Computed values

crystal & system & functional & remark & ⁷¹Ga C_Q [MHz] \\
\hline
amorphous oxide of In and Ga in the atomic ratio 3:1 & Ga atom (bonded to 4 O; 2.30 Å from the defect) at an O vacancy (charge +2; the missing O was bonded to 2 In and 2 Ga; nearest metals Ga at 2.3 Å, In at 2.3 Å, Ga at 2.4 Å, In at 2.6 Å and Ga at 3.4 Å) & HSE06 on r²SCAN geometries & such values missed their lab check; a learned potential made the glass; includes a lasting rearrangement of the glass & 29.6 \\